Simulation summary

DFT-PBEsol run on CuGeMg [P4/nmm, No. 129], wavelength: 300, thickness: 10 finished: polarization contrast in reflectance at 300 nm = 4 points